DFT results

ZnCr2O4 (100) with a cubic CdSe (100) overlayer, lattice match 2 was studied in r2SCAN+rVV10, where its minimum atom–atom distance between film and substrate equals 2.31 Å and its interface dipole potential equals 0.373 eV. Cu (100) with a WSi2 (001) overlayer was studied in r2SCAN+rVV10, where its interface separation energy equals 3.39 J m-2, its minimum atom–atom distance between film and substrate equals 2.22 Å and its work function difference (WSi2 minus Cu) equals -0.0565 eV. Within r2SCAN+rVV10 with HSE06 band edges, P-6m2 NbN(10-10) on R-3m CaCN2(01-12) (remark: this method failed a lab check: a barrier's change between two metals on one substrate) is found to have an electron barrier height of 3.46 eV and a hole barrier height of 1.39 eV. Within r2SCAN+rVV10 with HSE06 band edges, Fm-3m PbS(100) on P4/n SrBr2(001) is found to have a ΔE_v (PbS relative to SrBr2) of 2.57 eV and a ΔE_c (PbS relative to SrBr2) of -2.49 eV.